Computed values

- Pd<sub>3</sub>Pt<sub>3</sub>Fe<sub>2</sub> (#115): DFT (PBE) magnetic moment 1.08 μB/atom
- V2S3Se (P3m1): r2SCAN meta-GGA magnetic moment 0.31 μB/atom
- AlGa<sub>3</sub>Eu (#107), [001] axis strained by +2.4%, remaining dimensions unchanged: DFT (PBE) magnetic moment 1.38 μB/atom
- Ga<sub>6</sub>Fe<sub>3</sub>Nb<sub>2</sub>Hf (#71): DFT (PBE) magnetic moment 0.40 μB/atom
- half-Heusler ErNiSb (F-43m), -1.5% biaxial strain in the (001) plane: r2SCAN meta-GGA magnetic moment 1.00 μB/atom
- GaFeCs<sub>2</sub>S<sub>4</sub> (#5): DFT-LDA magnetic moment 0.00 μB/atom
- cubic double perovskite OsCaBa<sub>2</sub>O<sub>6</sub>: DFT (PBEsol) (remark: not the ground state) magnetic moment 0.17 μB/atom
- B2 AgGd: PBEsol+U magnetic moment 3.78 μB/atom
- NiSrO<sub>2</sub> (#62), constrained to the SrZnO<sub>2</sub> lattice: DFT (PBE) magnetic moment 0.49 μB/atom
- CuCo (#59): RPBE magnetic moment 0.76 μB/atom
- NbCr<sub>3</sub>RbO<sub>9</sub> (#31): r2SCAN meta-GGA magnetic moment 0.43 μB/atom
- RhCo2 (C2/m): DFT (PBE) magnetic moment 1.37 μB/atom